Simulation summary

RuPdGe [P63/mmc], at the lattice parameters of PdNiGe | PBEsol | mean distance to the nearest neighbour: 2.485 Å | mean distance from the Ru site to its 14 nearest neighbours: 2.731 Å
Cr3WO8 [Cmmm], under biaxial strain of +1.6% in the (001) plane, other dimensions fixed | PBEsol | mean distance to the nearest neighbour: 1.925 Å | shortest distance from Cr to its first shell of neighbours: 1.908 Å | longest distance from Cr to its first shell of neighbours: 1.989 Å
BiSeCl [Pnma], +3.38% shear strain between [010] and [001] | PBE+D3(BJ) | mean distance to the nearest neighbour: 2.831 Å | shortest distance from Cl to its first shell of neighbours: 2.925 Å | longest distance from Cl to its first shell of neighbours: 2.962 Å
GaAlAsSb [R3m], +2.25% shear strain between [0001] and [1-100] | PBEsol | mean distance to the nearest neighbour: 2.514 Å | shortest distance from Sb to its first shell of neighbours: 2.608 Å | longest distance from Sb to its first shell of neighbours: 2.644 Å
NaAsF4 [R-3m], at the lattice parameters of NaSbF4 | r2SCAN | mean distance to the nearest neighbour: 2.197 Å | mean distance from the As site to its 8 nearest neighbours: 2.256 Å
Y2GaInN4 [P-42m], under biaxial strain of +1.5% in the (100) plane, other dimensions fixed | PBE | mean distance to the nearest neighbour: 2.134 Å | shortest distance from Y to its first shell of neighbours: 2.265 Å | longest distance from Y to its first shell of neighbours: 2.265 Å
GeSnO4 [Cmmm], on the lattice of HfSnO4 | LDA | mean distance to the nearest neighbour: 2.018 Å | mean distance from the Ge site to its 6 nearest neighbours: 2.000 Å
Pd2PtTiSi4 [Pm], sheared by +2.25% between the [010] and [001] axes | PBE | mean distance to the nearest neighbour: 2.490 Å | shortest distance from Si to its first shell of neighbours: 2.470 Å | longest distance from Si to its first shell of neighbours: 2.762 Å
Ti2BiLiO6 [R3], under biaxial strain of +2% in the (0001) plane, other dimensions fixed | r2SCAN | mean distance to the nearest neighbour: 1.929 Å | longest distance from Bi to its first shell of neighbours: 2.481 Å
In4Te2SeS [P3m1], +2.25% shear strain between [0001] and [1-100] | PBE+D3(BJ) | mean distance to the nearest neighbour: 2.727 Å | shortest distance from S to its first shell of neighbours: 2.607 Å | longest distance from S to its first shell of neighbours: 2.610 Å
Al4Te2SeS [P3m1], at the lattice parameters of Ga4Te2SeS | PBE+D3(BJ) | mean distance to the nearest neighbour: 2.519 Å | mean distance from the Al site to its 4 nearest neighbours: 2.542 Å
NbTaTiN3 [Imm2], under biaxial strain of +3.6% in the (010) plane, other dimensions fixed | r2SCAN | mean distance to the nearest neighbour: 2.157 Å | shortest distance from Ta to its first shell of neighbours: 2.186 Å | longest distance from Ta to its first shell of neighbours: 2.240 Å